First-principles data

Calculations on the gas-phase dissociative ionization e⁻ + AlCl(NMe3) → AlCl⁺ + NMe3 + 2 e⁻ with B2GP-PLYP-D3(BJ)//ωB97X-D3(BJ) (remark: not checked against measurements) yield a thermochemical threshold energy at 0 K of 9.77 eV.
With ωB97M-V//ωB97X-D3(BJ), we obtain for gas-phase SnH⁺ production via e⁻ + SnH(CF3) → SnH⁺ + CF3 + 2e⁻ (remark: not checked against measurements) a thermochemical threshold energy at 0 K of 9.68 eV.
With ωB97M-V//ωB97X-D3(BJ), we obtain for the gas-phase ion-pair formation e⁻ + W(tBu)F5 → W(tBu)F4⁺ + F⁻ + e⁻ (remark: not checked against measurements) a thermochemical threshold energy at 0 K of 8.77 eV.
Calculations on the gas-phase dissociative ionization e⁻ + SiF(NMe2)3 → SiF(NMe2)2 + NMe2⁺ + 2 e⁻ with r2SCAN-D4//ωB97X-D3(BJ) (remark: not checked against measurements; a ground state's spin is unsure; the ion is taken intact, though it has a lower isomer) yield a thermochemical threshold energy at 0 K of 12.57 eV.
With B2GP-PLYP-D3(BJ)//ωB97X-D3(BJ), we obtain for the gas-phase DEA reaction RuOCl + e⁻ → RuCl⁻ + O (remark: not checked against measurements; a ground state's spin is unsure) a thermochemical threshold energy at 0 K of 3.47 eV.
Calculations on the gas-phase dissociative electron attachment e⁻ + NHMe → CH3⁻ + NH (parent molecule: methylaminyl radical) with r2SCAN-D4//ωB97X-D3(BJ) (remark: not checked against measurements) yield a thermochemical threshold energy at 0 K of 3.35 eV.
Calculations on the gas-phase dissociative electron attachment e⁻ + GeMe3(OH) → GeMe3 + OH⁻ with B2GP-PLYP-D3(BJ)//ωB97X-D3(BJ) (remark: not checked against measurements) yield a thermochemical threshold energy at 0 K of 2.83 eV.
With r2SCAN-D4//ωB97X-D3(BJ), we obtain for the gas-phase EI fragmentation pathway Sn(GeH3)Cl3 + e⁻ → Sn(GeH3)Cl2 + Cl⁺ + 2e⁻ (remark: not checked against measurements) a thermochemical threshold energy at 0 K of 16.64 eV.
With CCSD(T)//ωB97X-D3(BJ), we obtain for the gas-phase dissociative ionization e⁻ + ZrCl2(OH) → ZrCl2 + OH⁺ + 2 e⁻ (remark: not checked against measurements) a thermochemical threshold energy at 0 K of 18.70 eV.
Calculations on the gas-phase dissociative ionization e⁻ + CF3COF → CF2CFO + F⁺ + 2 e⁻ (parent molecule: trifluoroacetyl fluoride) with r2SCAN-D4//ωB97X-D3(BJ) yield a thermochemical threshold energy at 0 K of 22.24 eV.
Calculations on the gas-phase dissociative electron attachment e⁻ + InMeI2 → InMeI⁻ + I with ωB97M-V//ωB97X-D3(BJ) (remark: not checked against measurements) yield a thermochemical threshold energy at 0 K of 0.53 eV.
Calculations on the gas-phase ion-pair formation e⁻ + MoSCl → MoCl⁺ + S⁻ + e⁻ with CCSD(T)//ωB97X-D3(BJ) (remark: not checked against measurements; some of this molecule's thresholds have a large triples correction) yield a thermochemical threshold energy at 0 K of 10.62 eV.
With B2GP-PLYP-D3(BJ)//ωB97X-D3(BJ), we obtain for the gas-phase ion-pair formation e⁻ + AlCl(NHtBu) → AlCl⁻ + NHtBu⁺ (rearranged) + e⁻ (remark: not checked against measurements) a thermochemical threshold energy at 0 K of 7.11 eV.
Calculations on dissociative electron attachment to gas-phase Ru(C2H4)(CO)2 producing Ru(CO)2⁻ and C2H4 with CCSD(T)//ωB97X-D3(BJ) (remark: not checked against measurements) yield a thermochemical threshold energy at 0 K of 0.20 eV.
Calculations on the gas-phase dissociative ionization e⁻ + HfCpBr → HfCp + Br⁺ + 2 e⁻ with PBE0-D3(BJ)//ωB97X-D3(BJ) (remark: not checked against measurements; a ground state's spin is unsure) yield a thermochemical threshold energy at 0 K of 16.57 eV.
With r2SCAN-D4//ωB97X-D3(BJ), we obtain for the gas-phase DEA reaction GaCl(OH)2 + e⁻ → Ga(OH)2⁻ + Cl (remark: not checked against measurements) a thermochemical threshold energy at 0 K of 2.27 eV.